Computed values

r²SCAN+rVV10 gives orthorhombic BaIn4Se7 [No. 31] (remark: with most of the surface rearranged) an elongation of the equilibrium crystal habit of 1.04. DFT-r2SCAN gives monoclinic YSc3O6 [No. 11] an elongation of the equilibrium crystal habit of 1.18, a flatness of the crystal's equilibrium form of 1.02, a proportion of the equilibrium particle surface occupied by the dominant facet type of 30 %, an area-averaged γ of the equilibrium crystal shape (ECS) of 1.38 J/m2, a 5 nm particle formation energy of -3.691 eV per atom and a Wulff crystal sphericity of 0.921. r²SCAN+rVV10 gives monoclinic Ba2TmCl7 [No. 14] an elongation of the equilibrium crystal habit of 1.02, a flatness of the crystal's equilibrium form of 1.132, a proportion of the equilibrium particle surface occupied by the dominant facet type of 42 %, an area-averaged γ of the equilibrium crystal shape (ECS) of 0.36 J/m2, a 5 nm particle formation energy of -2.831 eV per atom and a Wulff crystal sphericity of 0.88. r²SCAN+rVV10 gives Ba3PtO4 [I4/mmm] an elongation of the equilibrium crystal habit of 1, a flatness of the crystal's equilibrium form of 1.257, a proportion of the equilibrium particle surface occupied by the dominant facet type of 42 %, an area-averaged γ of the equilibrium crystal shape (ECS) of 1.02 J/m2, a 5 nm particle formation energy of -2.206 eV per atom and a Wulff crystal sphericity of 0.95.